DFT results

At the r²SCAN on HSE06 geometries level, La on Hf's site next to Sn on Hf's site in monoclinic HfO2 [P21/c] (charge 0, spin 1/2, about C1 symmetry, nucleus: O with 1 O at 2.14 Å and 3 Hf at 2.16 to 2.18 Å, with the most spin) shows a quadrupole coupling eQVzz/h of ¹⁷O of -8.09 MHz and a net spin on the atom (in its Voronoi cell) of 0.540 electrons.
At the r²SCAN molecular dynamics level, the recoil ejection of OH from the surface of low-cristobalite SiO$_2$(101) with F at 4.9 per nm² and 0.6 per nm² of added HF (OH with 1 O-Si bond to the surface given 8.219 eV of translational energy straight out along the normal, its O starting 0.61 Å under the highest atom, single run in a 1.63 nm² cell at 0 K) shows a magnetic moment within the OH's atomic spheres (at 95.81 fs) of 0.77 μB and a magnetic moment within the OH's atomic spheres (at 122.81 fs) of 0.78 μB.
At the HSE06 level, F$_{O}$-H$_{i}$ in θ-alumina [C2/m] (S = 1/2 center of charge -1 and roughly C1 symmetry, on the O site coordinated by 3 Al at 1.83 Å on average) (remark: this charge is never the stable one) shows a net spin on all the Al atoms of 0.57 electrons, a net spin on all the F atoms of 0.07 electrons, a net spin on all the H atoms of 0.03 electrons and a net spin on all the O atoms of 0.33 electrons.